First-principles data

gaseous PMe2(NCO), name: (isocyanato)dimethylphosphine; ωB97X-D3(BJ); P-C distance (center to ligand): 1.831 Å; P-N distance: 1.726 Å; C-P-C angle: 99 degrees; smallest C-P-N angle: 98 degrees; largest C-P-N angle: 99 degrees
gaseous PMe2(OtBu), name: (tert-butoxy)dimethylphosphine; ωB97X-D3(BJ); P-C distance (center to ligand): 1.829 Å; P-O distance: 1.654 Å; C-P-C angle: 99 degrees; smallest C-P-O angle: 98 degrees; largest C-P-O angle: 99 degrees
gaseous PMe2(NHMe); PBE0-D3(BJ); P-C distance (centre to ligand): 1.836 Å; P-N distance (centre to ligand): 1.700 Å; intrinsic atomic orbital charge on the central P: 0.71 e; Bader charge on the central P: 1.77 e
gaseous PEt2, name: diethylphosphorus; ωB97X-D3(BJ); P-C distance (center to ligand): 1.845 Å; C-P-C angle: 99 degrees